First-principles data

| formula | symmetry | system | method | remark | result |
|---|---|---|---|---|---|
| VPdGe | No. 189 | - | r²SCAN | not the ground state | density of electronic states g(E) within roughly 0.2 eV on either side of the Fermi level 0.702 states/eV per atom; spin polarisation near the Fermi level 29.26 %; largest atomic spin magnetic moment 1.945 Bohr magnetons |
| PtTe₅ | No. 10 | [010], [100] shear strain component = +1.12% | PBEsol | - | density of electronic states g(E) within roughly 0.2 eV on either side of the Fermi level 0.317 states/eV per atom; energy relative to the unstrained structure 0.419 meV/atom; τ 0.427 GPa |
| ZrRuNiSi₂ | No. 119 | - | LDA | - | density of electronic states g(E) within roughly 0.2 eV on either side of the Fermi level 0.465 states/eV per atom |
| Co₃CuAl₂ | No. 99 | (001) plane strained biaxially by +3% | PBEsol+SOC | - | density of electronic states g(E) within roughly 0.2 eV on either side of the Fermi level 0.784 states/eV per atom; largest atomic spin magnetic moment 1.367 Bohr magnetons; highest atom-resolved orbital moment mL in absolute value 0.051 Bohr magnetons |